Simulation summary

Crystal	System	Theory	Remark	Fermi contact coupling A_iso of ¹⁷O [MHz]	Smallest-magnitude ¹⁷O A-tensor principal component [MHz]	Oxygen-17 principal hyperfine parameter A of intermediate magnitude [MHz]	Oxygen-17 principal hyperfine parameter A of largest magnitude [MHz]
amorphous 1:1:4 indium-gallium-zinc oxide	O atom (neighbours Ga at 1.86 Å (which has 4 O), Zn at 2.06 Å (5 O), Zn at 2.07 Å (4 O), Zn at 2.08 Å (4 O); 2.87 Å from the defect) at an O vacancy (charge +1; the missing O was bonded to 3 Zn; nearest metals Zn at 1.9 Å, Zn at 1.9 Å, Zn at 2.5 Å, Zn at 3.0 Å and Zn at 3.0 Å)	r2SCAN	not checked against measurements; a learned potential made the glass; it may ionize in a larger cell; this form is never the stable one in HSE06	-44.6	-38.2	-38.3	-57.4
a-InGaO (In:Ga = 3:1)	O atom (neighbours Ga at 1.80 Å (which has 3 O), In at 2.20 Å (6 O), In at 2.22 Å (6 O); 2.91 Å from the defect) at an O vacancy (charge +1; the missing O was bonded to 1 In and 2 Ga; nearest metals Ga at 1.7 Å, In at 2.1 Å, Ga at 2.4 Å, Ga at 2.7 Å and Ga at 3.5 Å)	r2SCAN	not checked against measurements; a learned potential made the glass; this form is never the stable one in HSE06	-50.4	-29.3	-30.0	-91.9
a-InGaO (In:Ga = 1:2)	O atom (neighbours Ga at 1.85 Å (which has 3 O), In at 2.11 Å (6 O), Ga at 2.14 Å (6 O), In at 2.27 Å (6 O); 3.99 Å from the defect) at an O vacancy holding one H (charge 0; as H on metal; the missing O was bonded to 1 In and 2 Ga; nearest metals Ga at 1.6 Å, Ga at 1.7 Å, In at 2.9 Å, Ga at 3.1 Å and Ga at 3.2 Å)	r2SCAN	not checked against measurements; a learned potential made the glass; this form is never the stable one in HSE06	-36.5	-25.2	-25.4	-59.0
amorphous 1:3:6 indium-gallium-zinc oxide	O atom (neighbours Ga at 1.82 Å (which has 4 O), Zn at 1.89 Å (4 O), Zn at 1.92 Å (4 O); 3.0 Å from the defect) at an O vacancy (charge +1; the missing O was bonded to 1 Ga and 2 Zn; nearest metals Zn at 1.8 Å, Ga at 1.8 Å, Ga at 2.8 Å, Zn at 2.9 Å and Zn at 3.4 Å)	LAK on r2SCAN geometries	not checked against measurements; a learned potential made the glass; it may ionize in a larger cell; this form is never the stable one in HSE06	-27.1	-19.5	-19.6	-42.2
amorphous InGaZnO4	O atom (neighbours Zn at 1.87 Å (which has 4 O), Zn at 1.90 Å (3 O), In at 2.04 Å (6 O); 3.32 Å from the defect) at an O vacancy (charge +1; the missing O was bonded to 2 In and 2 Zn; nearest metals Zn at 1.9 Å, In at 2.1 Å, In at 2.4 Å, Ga at 3.0 Å and Zn at 3.4 Å)	r2SCAN	not checked against measurements; a learned potential made the glass; it may ionize in a larger cell; this form is never the stable one in HSE06	-51.4	-43.5	-43.7	-67.0
a-InGaO (In:Ga = 1:5)	O atom (neighbours Ga at 1.88 Å (which has 4 O), Ga at 1.95 Å (6 O), In at 2.08 Å (5 O); H at 2.21 Å; 2.21 Å from the defect) at an O vacancy holding two H (charge +1; as two H on metals; the missing O was bonded to 1 In and 3 Ga; nearest metals Ga at 2.1 Å, Ga at 2.3 Å, In at 2.3 Å, Ga at 2.9 Å and In at 3.6 Å)	r2SCAN	a learned potential made the glass; the structure isn't a minimum in HSE06; this form is never the stable one in HSE06	-28.7	-11.2	-11.8	-63.2
a-GaZnO (Ga:Zn = 1:5)	O atom (neighbours Zn at 1.91 Å (which has 3 O), Zn at 1.93 Å (3 O), Zn at 2.01 Å (3 O), Zn at 2.03 Å (4 O); 2.99 Å from the defect) at an O vacancy (charge +1; the missing O was bonded to 5 Zn; nearest metals Zn at 2.2 Å, Zn at 2.2 Å, Zn at 2.3 Å, Zn at 2.4 Å and Zn at 2.7 Å)	LAK on r2SCAN geometries	not checked against measurements; a learned potential made the glass; it may ionize in a larger cell; this form is never the stable one in HSE06	-84.0	-76.0	-76.0	-99.0
amorphous 2:1:2 indium-gallium-zinc oxide	O atom (neighbours Ga at 1.90 Å (which has 5 O), Ga at 1.92 Å (4 O), Zn at 2.11 Å (4 O), Zn at 2.22 Å (5 O); H at 2.15 Å; 2.15 Å from the defect) at interstitial H (charge 0; as H on metal; nearest metals Zn at 1.7 Å, Ga at 2.0 Å, In at 2.9 Å, In at 3.0 Å and Ga at 3.2 Å)	LAK on r2SCAN geometries	a learned potential made the glass; the structure isn't a minimum in HSE06; this form is never the stable one in HSE06	-39.7	-15.1	-15.9	-87.9
amorphous In-Ga-Zn oxide (In:Ga:Zn = 4:1:1)	O atom (neighbours Zn at 2.08 Å (which has 4 O), In at 2.11 Å (6 O), In at 2.16 Å (5 O), Zn at 2.38 Å (5 O); 2.33 Å from the defect) at interstitial H (charge 0; as H on metal; nearest metals Zn at 1.7 Å, In at 2.5 Å, In at 2.7 Å, Zn at 2.9 Å and In at 3.1 Å)	r2SCAN	a learned potential made the glass; the structure isn't a minimum in HSE06; this form is never the stable one in HSE06	-44.0	-16.0	-16.0	-98.0
amorphous Ga-Zn oxide (Ga:Zn = 1:2)	O atom (neighbours Zn at 1.92 Å (which has 4 O), Zn at 1.96 Å (5 O), Zn at 1.97 Å (4 O), Ga at 2.21 Å (4 O); 2.95 Å from the defect) at an O vacancy (charge +1; the missing O was bonded to 1 Ga and 2 Zn; nearest metals Ga at 1.7 Å, Zn at 1.9 Å, Zn at 2.3 Å, Ga at 3.0 Å and Ga at 3.5 Å)	r2SCAN	not checked against measurements; a learned potential made the glass; this form is never the stable one in HSE06	-54.7	-43.8	-44.0	-76.2
amorphous In-Zn oxide (In:Zn = 1:2)	O atom (neighbours Zn at 1.96 Å (which has 4 O), Zn at 2.00 Å (5 O), In at 2.19 Å (6 O), In at 2.31 Å (6 O); H at 2.23 Å; 2.23 Å from the defect) at interstitial H (charge 0; as H on metal; nearest metals Zn at 1.7 Å, In at 2.1 Å, In at 2.5 Å, Zn at 2.9 Å and Zn at 3.0 Å)	HSE06 on r2SCAN geometries	a learned potential made the glass; the structure isn't a minimum in HSE06; this form is never the stable one in HSE06	-43.0	-14.0	-14.0	-102
a-GaZnO (Ga:Zn = 5:1)	O atom (neighbours Ga at 1.81 Å (which has 3 O), Ga at 1.88 Å (4 O), Ga at 1.97 Å (5 O); 1.96 Å from the defect) at an O vacancy holding one H (charge 0; as H on metal; the missing O was bonded to 3 Ga; nearest metals Ga at 1.6 Å, Ga at 1.7 Å, Ga at 1.9 Å, Zn at 3.2 Å and Ga at 3.3 Å)	LAK on r2SCAN geometries	not checked against measurements; a learned potential made the glass; this form is never the stable one in HSE06	-45.1	-29.2	-29.4	-76.7
amorphous In-Ga oxide (In:Ga = 1:1)	O atom (neighbours Ga at 1.95 Å (which has 5 O), Ga at 1.96 Å (5 O), In at 2.11 Å (5 O); H at 2.26 Å; 2.26 Å from the defect) at interstitial H (charge 0; as H on metal; nearest metals In at 1.9 Å, Ga at 2.3 Å, In at 2.5 Å, Ga at 2.9 Å and In at 3.1 Å)	LAK on r2SCAN geometries	a learned potential made the glass; the structure isn't a minimum in HSE06; this form is never the stable one in HSE06	-60.0	-26.0	-26.0	-128
amorphous 2:3:1 indium-gallium-zinc oxide	O atom (neighbours Ga at 1.88 Å (which has 4 O), In at 2.08 Å (6 O), In at 2.16 Å (5 O); 3.24 Å from the defect) at an O vacancy holding two H (charge +1; as H2; the missing O was bonded to 1 In, 2 Ga and 1 Zn; nearest metals Ga at 2.1 Å, Ga at 2.3 Å, In at 2.4 Å, Zn at 2.8 Å and Ga at 3.4 Å)	r2SCAN	not checked against measurements; a learned potential made the glass; this form is never the stable one in HSE06	-102	-93.0	-94.0	-119
amorphous In-Zn oxide (In:Zn = 5:1)	O atom (neighbours In at 2.14 Å (which has 5 O), In at 2.23 Å (6 O), In at 2.27 Å (6 O), In at 2.34 Å (4 O); 4.75 Å from the defect) at an O vacancy holding one H (charge 0; as H on metal; the missing O was bonded to 3 In and 1 Zn; nearest metals Zn at 2.1 Å, In at 2.1 Å, In at 2.2 Å, In at 2.4 Å and In at 3.4 Å)	r2SCAN	not checked against measurements; a learned potential made the glass; it may ionize in a larger cell; this form is never the stable one in HSE06	-55.4	-45.7	-46.0	-74.5
amorphous Ga-Zn oxide (Ga:Zn = 1:1)	O atom (neighbours Ga at 1.83 Å (which has 3 O), Ga at 1.85 Å (4 O), Zn at 2.04 Å (4 O); 3.05 Å from the defect) at an O vacancy holding one H (charge 0; as H on metal; the missing O was bonded to 2 Ga and 1 Zn; nearest metals Ga at 1.8 Å, Ga at 2.0 Å, Zn at 2.4 Å, Ga at 3.6 Å and Ga at 3.7 Å)	LAK on r2SCAN geometries	not checked against measurements; a learned potential made the glass; this form is never the stable one in HSE06	-38.2	-28.2	-28.5	-57.9